DFT results

According to HSE06, Ba2ScO3F (P4/nmm) (-2.4% [001] uniaxial strain, lateral dimensions fixed) (remark: without LO-TO splitting) has a highest Γ-point phonon frequency of 621 1/cm.
At the PET-OMat-S (machine-learned potential) level, Na3Sr3AsSb2 (P-62m) (remark: without LO-TO splitting) shows a highest Γ-point phonon frequency of 194 1/cm.
According to MACE-MPA-0 (machine-learned potential), RbInSe (Cmcm) (+2% uniaxial strain parallel to [010]) (remark: without LO-TO splitting) has a highest Γ-point phonon frequency of 161 1/cm.
At the HSE06 level, Ca2La4Sn2PN (I4/mmm) (remark: without LO-TO splitting) shows a highest Γ-point phonon frequency of 355 1/cm.
According to PBEsol, Pt4AlGa3Ge4 (P-43m) (remark: without LO-TO splitting) has a highest Γ-point phonon frequency of 275 1/cm.
According to r2SCAN, CsRbPdH4 (Pmmm) (remark: without LO-TO splitting) has a highest Γ-point phonon frequency of 1843 1/cm.
According to r2SCAN, CuInAl3GaO8 (R3m) (remark: without LO-TO splitting) has a highest Γ-point phonon frequency of 781 1/cm.
According to PBEsol, CuAgSb (P4/nmm) (remark: without LO-TO splitting) has a highest Γ-point phonon frequency of 181 1/cm.
At the PET-OMat-S (machine-learned potential) level, Mn3N (P-6m2) (remark: without LO-TO splitting) shows a highest Γ-point phonon frequency of 575 1/cm.
At the r2SCAN level, Bi5SbWO12 (P1) (+1.5% biaxial strain parallel to (010)) (remark: without LO-TO splitting) shows a highest Γ-point phonon frequency of 831 1/cm.
At the r2SCAN level, Cd2Sn2P3Sb (C2) (+3% biaxial strain parallel to (010)) (remark: without LO-TO splitting) shows a highest Γ-point phonon frequency of 312 1/cm.
According to PET-OMat-S (machine-learned potential), In4PAsSb2 (Pmm2) (at 6 GPa) (remark: without LO-TO splitting) has a highest Γ-point phonon frequency of 311 1/cm.
At the r2SCAN level, LaInF6 (Fm-3m) (-1% biaxial strain parallel to (001)) (remark: without LO-TO splitting) shows a highest Γ-point phonon frequency of 611 1/cm.
According to r2SCAN, BeHg2ZnTe4 (R3m) (remark: without LO-TO splitting) has a highest Γ-point phonon frequency of 458 1/cm.
At the LDA level, Ti3InN (Pm-3m) (-2% biaxial strain parallel to (001)) (remark: without LO-TO splitting) shows a highest Γ-point phonon frequency of 676 1/cm.
According to r2SCAN, CaBeF4 (calcium tetrafluoroberyllate) (I41/a) ([110], [001] shear strain component = +1.8%) (remark: without LO-TO splitting) has a highest Γ-point phonon frequency of 791 1/cm.